Computed values

SevenNet-l3i5 (machine-learned potential) run on Ca1 S2 Se2 Sr1 (Pnc2) finished: atomic volume = 24 Å3/atom